1. LiMgSc5V2N8 in P3m1, #156: r2SCAN average volume per atom 10.5 Å3/atom
2. (101) Y2RhSb surface in Pnma, #62: r2SCAN surface energy σ 0.93 J/m2